Calculated properties

formula, space group, case, method, remark, work function Φ [eV]
Hf2CN, C2/m, "(010) surface plane, film thickness 6.5 Å", GGA-PBE, -, 3.39
half-Heusler ScPdSb, -, "(110) surface plane, film thickness 6.7 Å", GGA-PBEsol, doubtful, 4.04
Pt2GeSi, Pmn21, "(100) surface, 7.3 Å film", GGA-PBE, -, 4.74
MnCoNi2B2, Fmm2, "(110) surface, 7.2 Å film", GGA-PBEsol, -, 4.59
MnFe2Ni9, P-3m1, "(0001) surface plane, film thickness 6.1 Å", GGA-PBEsol, -, 5.17
TiGeSi, F222, "(110) surface plane, film thickness 8.5 Å", LDA, -, 4.12
TiCu, -, "(11-20) film, about 8 Å thick", GGA-PBEsol, -, 3.25
WMoSi4, -, "(100) film, about 9 Å thick ({110} on the underlying tetragonal axes)", r²SCAN, -, 4.26